Calculated properties

HSE12 predicts that Hf4Fe4Ir2Rh2AlIn3 (Fmm2) has a ΔE_mix vs. P-4m2 Hf2Fe2IrRhAl2 and P-4m2 Hf2Fe2IrRhIn2 of 2.525 meV atom⁻¹.